DFT results

Within r2SCAN, a fluorine dopant on an oxygen site next to a fluorine dopant on an oxygen site in rutile (titanium dioxide) (charge +2) is found to have an average Bader charge of 2 O atoms 2.2 Å from the defect center of -1.16 e, an average Bader charge of 2 Ti atoms 2.4 Å from the defect center of 2.34 e, an average Bader charge of 4 Ti atoms 2.9 Å from the defect center of 2.34 e, an average Bader charge of 2 O atoms 3.3 Å from the defect center of -1.18 e, an average Bader charge of 4 O atoms 3.6 Å from the defect center of -1.16 e and an average Bader charge of 2 O atoms 4.0 Å from the defect center of -1.16 e. Within rev-vdW-DF2, the reaction 1/2 [NiCl2]2(g) + 2 SiH2I2(g) → NiSi(s) + SiCl2(g) + 2 H2(g) + 2 I2(g) (remark: this method missed its lab check, putting depositions too far uphill) is found to have a reaction energy (electronic) of 0.41 eV, a Gibbs free energy of reaction at 200 °C and 1 bar partial pressure of each gas of -0.91 eV, a Gibbs free energy of reaction at 300 °C and 1 bar partial pressure of each gas of -1.16 eV and a Gibbs free energy of reaction at 400 °C and 1 bar partial pressure of each gas of -1.41 eV. Within HSE06 + Boltzmann transport with a constant mean free path, cubic molybdenum nickel nitride (Mo3Ni2N) in #213 (r2SCAN structure) (remark: the same calculation in r2SCAN missed its lab check; may not be converged) is found to have an ordinary Hall coefficient for ω_cτ ≪ 1 at 295 K (R_H < 0 for electrons) of 4.25 ×10⁻¹⁰ m³/C. a free pair of neutral iron and iodine atoms (lowest electronic state found, relative to the separate atoms) was studied in scalar-relativistic LDA (remark: not checked against measurements), where its interatomic potential at 0.7 Å equals 647.5 eV, its interatomic potential at 0.8 Å equals 398.6 eV, its interatomic potential at 0.9 Å equals 251.8 eV, its interatomic potential at 1 Å equals 158.1 eV, its interatomic potential at 1.1 Å equals 98.75 eV and its interatomic potential at 1.2 Å equals 63.19 eV. Within r2SCAN+rVV10, a single Cu adatom on Ru(0001) covered by one pseudomorphic Rh layer (remark: this method missed its lab check on metal adatoms; the added element's arrangement is assumed) is found to have an energy of adsorption from the free atom (negative for stable adsorption) of -3.406 eV. Within ωB97X-D3(BJ), gaseous SiH2(OiPr)⁻ (singlet, anion of: dihydrido(isopropoxo)silicon) is found to have a ZPE correction of 3.064 eV. Within harmonic transition-state theory on RPBE//rev-vdW-DF2, removal of the CH3C(O)CHC(CH2)O ligand from adsorbed Mo(CH3C(O)CHC(CH2)O) on Mo(321) to form Mo* + CH3C(O)CHC(CH2)O* is found to have a log10 of the forward rate constant in s⁻¹ at 200 °C of 0.2, a log10 of the forward rate constant in s⁻¹ at 300 °C of 2.4, a log10 of the forward rate constant in s⁻¹ at 400 °C of 3.9 and a log10(k_rev/s⁻¹) at 300 °C, per site at unit coverages of 1.4. The band of the antisymmetric Hf-Cl stretch of Cl bonded to Hf (one mode per cell) at the reacting site before the step O-H* + O-HfCl3* → (O)2HfCl2* + HCl (earlier: HfCl4 binds at O-H and loses Cl as HCl) on hydroxylated α-Al2O3(0001) surface with 15.3 bridging OH groups per nm² (1.4 nm² cell) was studied in PBEsol (remark: not checked against measurements; less sure, as it couples to atoms that were held; rough, from few k-points), where its IR intensity per cell summed over both in-plane directions equals 75 km/mol. Within B3LYP-D4/C-PCM, the aqueous cleavage of the Si-C bond of Si(OH)3-CH2NH2 (a cluster model of a low-k film, as made or after a plasma) by F⁻ (3 further explicit waters, etchant at 1 mol/L, associative path) (remark: this method missed its lab check) is found to have a Gibbs energy change at 25 °C on going from the structure at the foot of the ωB97M-V barrier to the one at its top of 121.6 kJ mol⁻¹. Within ωB97M-V//ωB97X-D3(BJ), the gas-phase ion-pair formation e⁻ + IrMe(CO) → Ir(CO)⁺ + CH3⁻ + e⁻ (remark: not checked against measurements; unsure, as CCSD(T) disagrees; includes a large, rough spin-orbit shift) is found to have a minimum energy thermochemically required for the reaction at 0 K of 10.60 eV. Within transition-state theory on rev-vdW-DF2//r2SCAN+rVV10 (no better than guessing on published processes), the initial uptake of PCl3 with no inhibitor on Si(110), with one H on each top Si atom versus amorphous SiO2 with 4.1 OH per nm² (precursor at 10 Pa) (remark: this method missed its lab check on sticking probabilities; first steps on ideal surfaces, not a film's selectivity; one patch of a glass that a learned potential made; the slab has a lower form; this approach missed its lab check on selectivity) is found to have a log10 of the uptake rate on H-terminated Si(110) over that on SiO2 (400 °C) of -5.0, a log10 of the uptake rate on H-terminated Si(110) over that on SiO2 (500 °C) of -4.3 and a log10 of the uptake rate on H-terminated Si(110) over that on SiO2 (600 °C) of -3.7. Within r2SCAN+rVV10, o-Hf0.5Zr0.5O2 (Pca2₁, polar) with 3.12% of O sites vacant and uncompensated ((001) film at +2% biaxial strain, one quasi-random Hf16Zr16O62 cell) is found to have an average dynamical charge of Hf, Born (transverse) of 5.28 e, an average dynamical charge of Zr, Born (transverse) of 5.12 e and an average dynamical charge of O, Born (transverse) of -2.68 e.